Simulation summary

[HSE] Zn2PdO3 (No. 115): theoretical band gap = 1.61 eV
[r2SCAN+rVV10] Al4As2S3 (No. 1): shear modulus = 30 GPa, Young's modulus = 75 GPa